Simulation summary

Formula; System; Method; Remark; Result
the transition state for diffusion of H into the Al-terminated NiAl(100) surface; the most weakly bound atom of an adsorbed layer of 10.6 H atoms/nm² (7 per cell), with the others left on the surface, between its most stable site up to 2.15 Å deep and that 2.15 to 4.3 Å deep; rev-vdW-DF2; -; "H height above the topmost atoms of the clean surface -5.29 Å; H–Ni NN distance 1.55 Å; H–Al NN distance 1.76 Å; nearest-neighbor H–H distance between this atom and the rest of the layer 6.77 Å; partial charge on H from Bader analysis -0.64 e"
H in place of one Zr atom 1.1 Å below the Si-terminated ZrSi2(021) surface; axes c < a < b, H sits at the side of the vacancy, whose formation is included; rev-vdW-DF2; metastable, as the impurity lies lower away from the site; "H height above the topmost atoms of the clean surface -1.17 Å; displacement Δr of H from its nominal lattice site 1.81 Å; H–Si NN distance 1.60 Å; partial charge on H from Bader analysis -0.56 e; greatest distance moved by a host atom 0.21 Å"
H absorbed interstitially just under the (111) surface of Mo; 9.7 H/nm² adlayer (5 per cell), weakest-bound atom placed in its most stable position 2.15 to 4.3 Å beneath the surface, all others adsorbed; rev-vdW-DF2; -; "H height above the topmost atoms of the clean surface -4.69 Å; H–Mo NN distance 1.83 Å; nearest-neighbor H–H distance between this atom and the rest of the layer 5.72 Å; partial charge on H from Bader analysis -0.49 e"